r2SCAN+rVV10 run on adsorbate-free Si(001)-(2x1), band of the scissor of SiH2 bonded to Si (mixed with the scissor of SiH2 bonded to two Si; one mode per cell) at the reacting site after the step Si2H6(g) → Si2H5* + H* (at the two atoms of one dimer (bare Si and bare Si)), in-plane cell area of 2.4 nm² (remark: not checked against measurements; this method's intensities are noisy on Si and Ge, and weak ones by twofold or more; the product may have lower forms) finished: infrared intensity per cell for polarization perpendicular to the surface = 0.3 km/mol